Calculated properties

ordered W0.5Mo0.5Se0.75S0.25Te, 2D sheet / DFT-PBEsol (remark: doubtful) / ionization potential (IP) 5.56 eV
Sc5SbSe9, 2D sheet / LAK (remark: doubtful) / ionization potential (IP) 5.93 eV
germanium monoselenide, 2D sheet / DFT-PBE (remark: doubtful) / ionization potential (IP) 6.06 eV
lead monoxide, 2D sheet / DFT-PBEsol / ionization potential (IP) 4.60 eV
NbOBrI, sheet / DFT-PBE / ionization potential (IP) 5.53 eV
WSSe, 2D sheet, -1.5% biaxial strain in its plane / rSCAN (remark: doubtful) / ionization potential (IP) 5.27 eV
ZrPI, sheet, +1% biaxial strain in its plane / HSE06@PBE (remark: doubtful) / ionization potential (IP) 6.87 eV
ScTeCl, sheet, -1% uniaxial strain along a shortest lattice vector / PW91 / ionization potential (IP) 7.01 eV
PbZnTe2, 2D sheet, +0.5% biaxial strain in its plane / PBE0@PBE / ionization potential (IP) 6.14 eV
Bi2InSbTe6, 2D sheet, +1.5% biaxial strain in its plane / PBE+D3(BJ) (remark: doubtful) / ionization potential (IP) 5.32 eV
ordered GaTe0.5Se0.25S0.25, 2D sheet, +2% uniaxial strain along a shortest lattice vector, other dimensions held / DFT-PBEsol (remark: doubtful) / ionization potential (IP) 5.57 eV
ZnBi2Te4, 2D sheet / DFT-HSE06 / ionization potential (IP) 5.35 eV
InSbS3, sheet, on the lattice of BiSbS3 / revTPSS / ionization potential (IP) 6.11 eV
ordered W0.5Mo0.5Se2, 2D sheet, +0.5% biaxial strain in its plane / PBE+SOC / ionization potential (IP) 5.05 eV
arsenic, 2D sheet / DFT-PBEsol / ionization potential (IP) 4.03 eV
SnSb2Te4, 2D sheet / DFT-PBE / ionization potential (IP) 5.00 eV
ordered GaSe0.5S0.5, 2D sheet / DFT-HSE06 (remark: doubtful) / ionization potential (IP) 6.73 eV
Sb2Br2ClI3, sheet / PBE+D3 (remark: doubtful) / ionization potential (IP) 6.33 eV
BiSbTe3, 2D sheet, +1.6% biaxial strain in its plane / PBEsol+D3(BJ) / ionization potential (IP) 5.08 eV
InGaSSe, sheet, +2% uniaxial strain along a shortest lattice vector / DFT-r2SCAN / ionization potential (IP) 6.28 eV
InSb3Se6, sheet / HSE06@PBE (remark: doubtful) / ionization potential (IP) 5.43 eV
SnPtSe4, 2D sheet / RPBE / ionization potential (IP) 5.36 eV
InScSTe2, sheet, +2% biaxial strain in its plane / DFT (LDA) (remark: doubtful) / ionization potential (IP) 5.32 eV
SnAsSe3, 2D sheet, +1.2% uniaxial strain in its plane, at right angles to a shortest lattice vector / DFT (LDA) / ionization potential (IP) 5.29 eV
InSe, sheet, +3% biaxial strain in its plane / DFT (LDA) / ionization potential (IP) 5.95 eV
ordered W0.5Mo0.5S2, 2D sheet, -1% biaxial strain in its plane / PBE0@PBE / ionization potential (IP) 6.42 eV
ZnCl2, sheet, -2% biaxial strain in its plane / PBE+D3(BJ) / ionization potential (IP) 7.80 eV
ordered Hf0.5Zr0.5S2, 2D sheet, +3% biaxial strain in its plane / MS2 / ionization potential (IP) 6.92 eV
GeSb2Se2Te2, 2D sheet, -0.75% biaxial strain in its plane / RPBE (remark: doubtful) / ionization potential (IP) 5.51 eV
thallium gallium ditelluride, 2D sheet, +0.75% uniaxial strain in its plane, at right angles to a shortest lattice vector / revPBE (remark: doubtful) / ionization potential (IP) 4.59 eV
gallium(II) selenide, 2D sheet / r²SCAN+D3(BJ) / ionization potential (IP) 6.09 eV
MgNiCl4, 2D sheet / DFT-PBE / ionization potential (IP) 6.98 eV